DFT results

formula & space group & case & functional & remark & result & expt. \\
\hline
D023 HfAl$_3$ & - & (110) in-plane biaxial strain of +1% & PBEsol & - & average volume per atom 17.1 Å³/atom & - \\
In$_2$AlAs$_3$ & Imm2 & - & PBEsol & - & calculated band gap E$_g$ 0.29 eV & - \\
HfZrN2 & P3m1 & - & PBE & - & ΔE relative to the P$\bar{6}$m2 ordered structure (17% unlike pairs) -0.862 meV per atom & - \\
Pt2Pd2GeSi & Pmmm & - & SevenNet-l3i5 (machine-learned potential) & - & ΔE$_f$ -0.59 eV atom⁻¹ & - \\
Li4Mn3NiO8 & C2/m & - & r²SCAN & - & magnetization M 0.81 Bohr magnetons per atom & - \\
Mg$_3$Pb$_3$S$_4$Se$_2$ & Cm & - & PBE0@PBE & - & calculated direct band gap 2.398 eV & - \\
ZrTi$_2$Ni$_2$Si$_3$ & Pm & - & PBEsol & - & Zr-site bond length averaged over the 13 nearest neighbours 2.893 Å & - \\
Ni$_3$Pt & R$\bar{3}$m & lattice parameters set to Ni$_3$Fe values & PBEsol & - & Drude plasma energy ħω_p along the c axis 6.461 eV; ρ × λ (directional average) 4.394 10⁻¹⁶ Ω m²; resistivity–mean free path product in the basal plane 4.152 10⁻¹⁶ Ω m²; ρλ product along [001] 4.974 10⁻¹⁶ Ω m² & - \\
YAl$_3$Sb$_4$ & Pmm2 & - & PBEsol & doubtful: it relaxed to a cell whose proportions differ from the given one's by over 8% & ΔE$_f$ -0.06 eV atom⁻¹ & - \\
ordered Sn$_{0.5}$Ge$_{0.5}$Te & P4/mmm & - & PBEsol & - & length of lattice vector a 4.318 Å; lattice parameter c 6.111 Å; crystallographic density D$_x$ 6.508 g/cc; mean NN distance 3.053 Å & - \\
HfSi2O6 & C222 & - & PET-OMat-S+D3(BJ) (machine-learned potential) & - & average volume per atom 17.0 Å³/atom & - \\
TiV$_2$NbO$_8$ & Cmmm & (100) in-plane biaxial strain of -1.2% & MACE-MPA-0 (machine-learned potential) & - & average volume per atom 10.9 Å³/atom & - \\
beta-Si$_3$N$_4$ & - & (0001) in-plane biaxial strain of +1% & PBEsol & - & length of lattice vector a 7.703 Å; lattice parameter c 2.900 Å; crystallographic density D$_x$ 3.127 g/cc; mean NN distance 1.745 Å; minimum first-shell distance around Si 1.745 Å; maximum first-shell bond length around silicon 1.753 Å & unstrained Si3N4 (β, P63/m): a = 7.608, c = 2.911 Å, density = 3.198 g/cm³ (powder, X-ray density, X-ray diffraction) \\
Au3In2 & P-3m1 & +1% uniaxial strain along [11-20] & PBE & - & average volume per atom 22.0 Å³/atom & - \\
B2 CoFe & - & at 7.5 GPa & SCAN & - & magnetization M 2.38 Bohr magnetons per atom & CoFe (CsCl type (B2), Pm-3m) at ambient pressure: saturation moment per atom = 2.35 μB (atomically ordered) \\
Sr$_2$BiAsO$_6$ & I4/m & (001) in-plane biaxial strain of -1.5% & HSE06@PBE & - & calculated band gap E$_g$ 2.80 eV & - \\
Cu2InScO4 & P2/m & - & MACE-MPA-0 (machine-learned potential) & - & VRH shear modulus G 34.83 GPa; Young's modulus E in the Hill approximation 95.24 GPa & - \\
ordered PbS$_{0.6}$Te$_{0.4}$ & I4/mmm & (110) in-plane biaxial strain of +0.75% & LDA & - & average volume per atom 28.6 Å³/atom & - \\
HfVPtSe$_6$ & P3m1 & - & LDA & - & density of states within about 0.2 eV of the Fermi energy 0.350 states/eV per atom; spin polarization near the Fermi level 60.88 %; maximum atom-resolved spin moment 1.258 Bohr magnetons & - \\
ordered HgSe$_{0.4}$Te$_{0.6}$ & R$\bar{3}$m & - & PET-MAD-S 1.6 (machine-learned potential) & - & average volume per atom 26.6 Å³/atom & - \\
NaSnN & P6$_3$mc & - & PET-MAD-S 1.6 (machine-learned potential) & - & c$_{44}$ 44.15 GPa; Voigt-Reuss-Hill Poisson ratio ν$_{VRH}$ 0.160; polycrystalline longitudinal sound velocity 4.844 km s⁻¹; polycrystalline transverse sound velocity 3.082 km s⁻¹; Debye temperature (elastic) 387.9 K & - \\
B20 MnSi & P213 & +1% biaxial strain in the (001) plane & PBEsol & - & density of states within about 0.2 eV of the Fermi energy 0.667 states/eV per atom; spin polarization near the Fermi level -42.13 %; maximum atom-resolved spin moment 0.947 Bohr magnetons; strain energy 3.081 meV per atom; average in-plane normal stress (+ tensile, − compressive) 4.513 GPa & unstrained MnSi (cubic B20, P213): ordered moment = 0.4 μB (for Mn, helimagnetic ordered state) \\
Cs$_2$LiYF$_6$ & Fm$\bar{3}$m & - & LDA & without LO-TO splitting & ω$_{max}$(Γ) 467 cm-1 & - \\
fluorite TiO2 & Fm-3m & - & r²SCAN & without LO-TO splitting & ω$_{max}$(Γ) 592 cm-1 & TiO2 (rutile, P42/mnm): highest zone-centre phonon = 826 cm⁻¹ (single crystal, B2g mode) \\
SbO & Pm$\bar{3}$m & - & r²SCAN & - & average volume per atom 16.6 Å³/atom & - \\
Rh2O3 & R-3c & +1% biaxial strain in the (10-10) plane & MACE-MPA-0+D3(BJ) (machine-learned potential) & - & average volume per atom 10.8 Å³/atom & - \\
WMoO4 & P-421m & on the lattice of WHfO4 & rVV10+U & - & magnetization M 0.33 Bohr magnetons per atom & - \\
K4NaCl5 & C2/m & +2% biaxial strain in the (001) plane & SevenNet-l3i5+D3(BJ) (machine-learned potential) & - & strain energy 2.569 meV per atom; average in-plane normal stress (+ tensile, − compressive) 0.696 GPa & - \\
WSeTe & P6$_3$mc & - & LDA & - & calculated direct band gap 1.366 eV & - \\
CuSn$_3$O$_4$ & P4mm & (001) in-plane biaxial strain of -1.6% & r2SCAN+D3(BJ) & - & average volume per atom 16.0 Å³/atom & - \\
ordered Sn$_{0.25}$Si$_{0.75}$O$_2$ & Immm & - & HSE06 & - & calculated direct band gap 5.710 eV & - \\
SrSn3 & Pm-3m & - & PBE & - & average volume per atom 28.9 Å³/atom & - \\